DFT results

| Crystal | Space group | System | Theory | Remark | Result |
|---|---|---|---|---|---|
| ZrVSe4 | P2/m | - | rev-vdW-DF2 | - | volume 22.2 Å^3/atom |
| NiCo4Ge2 | R-3m, no. 166 | - | HISS | - | net magnetic moment μ 1.05 Bohr magnetons per atom |
| V2Al | Fmmm, no. 69 | - | PBEsol | - | volume 13.6 Å^3/atom |
| VGaSe2 | R-3m, no. 166 | - | PBEsol+DMFT | - | long-time d-shell moment in the paramagnet (maximum over sites) 0.540 μB; highest instantaneous on-site magnetic moment of the d electrons 1.986 μB; quasiparticle mass renormalization 1.462 |
| LaSiO | R-3m, no. 166 | - | PBE0-1/3 | - | calculated energy band gap 2.03 eV |
| Ti4SnC2Se | P-6m2, no. 187 | at a pressure of 10 GPa | PBEsol | - | electronic DOS in a window of about ±0.2 eV centered on the Fermi energy 0.398 states/eV per atom |
| WAl8 | I4/mmm | - | MACE-MPA-0 (machine-learned potential) | - | volume 15.8 Å^3/atom |
| SiSeS | Pbcm, no. 57 | Pbcm ordering, 67% unlike pairs | r2SCAN+D3(BJ) | - | enthalpy of formation -0.65 eV per atom |
| titanium(III) chloride | - | free-standing 2D crystal | HSEsol | doubtful: this k-mesh is coarse for a metal | valence band maximum below the vacuum level 6.94 eV |
| MgZrPdHg | F-43m, no. 216 | - | MS-B86bl | - | enthalpy of formation -0.54 eV per atom |
| CoAuPd4Sn6 | P-3m1, no. 164 | - | MACE-MPA-0 (machine-learned potential) | - | min. optical phonon freq. at Γ (imag. as negative) 41.95 1/cm |
| BaAu5 | P6/mmm, no. 191 | - | PET-OMat-S (machine-learned potential) | - | enthalpy of formation -0.46 eV per atom |
| Sr3MoO6 | C2/m, no. 12 | at a pressure of 10 GPa | CHGNet 0.3.0 (machine-learned potential) | - | volume 14.1 Å^3/atom |
| C5H12Cl2N4OZn | P-1, no. 2 | at a pressure of 3 GPa | HSE06+D3(BJ) | - | calculated lowest direct bandgap 5.751 eV |
| CdHg2ZnS4 | P3m1 | - | SevenNet-l3i5 (machine-learned potential) | - | volume 25.1 Å^3/atom |
| AuCu2Li | I-4m2 | - | PBEsol | - | volume 12.9 Å^3/atom |
| CuCd2GaS4 | Pmn21, no. 31 | - | mBJ | - | electron effective mass m* 0.23 m₀ |
| germanium dibromide | P63mc, no. 186 | - | MS2 | - | hole effective mass (harmonic mean over directions) 1.761 m₀ |
| Ga2Al3PAs4 | Imm2, no. 44 | - | GFN1-xTB (tight binding) | - | volume 22.3 Å^3/atom |
| K5AgO2Se | P4/mmm | - | HISS | doubtful | electron effective mass m* 0.66 m₀ |
| BaCaAg2Te2F2 | P4mm | on the lattice of BaSrAg2Te2F2 | HSE06 | - | calculated energy band gap 2.05 eV |
| Rb3TcO4 | I-42m | +2% uniaxial strain along [100] | HSE06 | - | volume 21.7 Å^3/atom |
| Mn2FeNi3 | P4/mmm, no. 123 | - | r2SCAN | - | net magnetic moment μ 1.86 Bohr magnetons per atom |
| Ga2AlAsN2 | C2221, no. 20 | - | PET-MAD-S 1.6 (machine-learned potential) | without LO-TO splitting | highest phonon wavenumber at q = 0 (without LO–TO splitting) 634 1/cm |